First-principles data

Calculations on BaLiP (P63/mmc) with r2SCAN meta-GGA yield an atomic volume of 25.6 Å^3/atom.